Simulation summary

Crystal & Space group & Functional & Bulk modulus B [GPa] \\
\hline
Te$_{2}$As$_{2}$Se & R$\bar{3}$m & PET-MAD-S 1.6+D3(BJ) (machine-learned potential) & 31 \\